| formula | space group | system | theory | surface energy [J/m²] |
|---|---|---|---|---|
| hemimorphite (Zn$_{4}$Si$_{2}$O$_{7}$(OH)$_{2}$·H$_{2}$O) | - | (100)-oriented surface | r²SCAN+rVV10 | 0.9 |
| Hg$_{2}$Yb(10$\bar{1}$2) surface | P6/mmm, No. 191 | - | r2SCAN | 0.8 |
| In3Se2S2 | C2/m | (100) surface | r²SCAN+rVV10 | 0.3 |
| Ta$_{2}$LaLi$_{2}$O$_{7}$(001) surface | I4/mmm, No. 139 | - | r2SCAN | 0.9 |
| Pt$_{4}$Y$_{3}$Ge$_{6}$(001) surface | P2$_{1}$/m, No. 11 | - | r2SCAN | 1.1 |
| InZr$_{3}$(201) surface | P4/mmm, No. 123 | - | r²SCAN+rVV10 | 1.9 |
| CaRhIn4 | Pmma | (101) surface | r2SCAN | 0.9 |
| ZnCu$_{2}$SiSeS$_{3}$(010) surface | Cm, No. 8 | - | r2SCAN | 0.6 |
| Nb2C | Pnma | (001) surface | r2SCAN | 3.2 |
| tetragonal silicon disulfide(112) surface | I$\bar{4}$2d, No. 122 | - | r2SCAN | 0.7 |
| Ga$_{2}$BaSb$_{2}$O$_{7}$(10$\bar{1}$4) surface | R32, No. 155 | - | r2SCAN | 0.7 |
| TaSc$_{4}$N$_{5}$(31$\bar{2}$) surface | C2/m, No. 12 | - | r2SCAN | 1.5 |